Calculated properties

In3Ga3P2As4 (Pm) / HSE06 / theoretical E_gap: 1.02 eV
ordered GaP0.375As0.625 (Cm), neutral P vacancy defect (site 1 of 3), 32-atom supercell / r2SCAN / theoretical HOMO-LUMO energy gap ΔEHL: 0.000 eV / theoretical largest Eg near the Fermi energy: 0.231 eV